- Au1 Sc1 Zn2 (space group Fm-3m, no. 225): r²SCAN atomic volume 16.1 A^3/atom
- Hf1 Se1 Te1 (space group P2_1/m, no. 11): r2SCAN+rVV10 average Bader charge of Hf 1.95 e, average Bader charge of Te -0.90 e, average Bader charge of Se -1.06 e